Computed values

Q: What does r²SCAN+rVV10 on rescaled r²SCAN geometries give for the bound Cl–vacancy pair, with the vacancy on the Al site, in cubic OsAl in Pm-3m (remark: not checked against measurements; the lone vacancy reconstructs, with one Os atom moved from its own site to a site of Al)?
A: The base-10 logarithm of the number of vacancies per host atom needed to bind half of the chlorine atoms at 100 °C is -63.6, the base-10 logarithm of the number of vacancies per host atom needed to bind half of the chlorine atoms at 400 °C is -35.5 and the base-10 logarithm of the number of vacancies per host atom needed to bind half of the chlorine atoms at 800 °C is -22.6.

Q: What does PBE0-D3(BJ) give for the gas-phase reaction Hf(OMe)4(NCMe) → Hf(OMe)4 + MeCN (NCMe: acetonitrile)?
A: The Hf-N bond length to the leaving ligand in the reactant is 2.470 Å, the total Wiberg-Mayer bond index to the leaving ligand is 0.25, the relaxed force constant of the bond that breaks is 43 N/m, the total Bader charge of the departing ligand in the reactant complex is 0.04 e and the ΔE_elec for dissociation into unrelaxed fragments is 61 kJ/mol.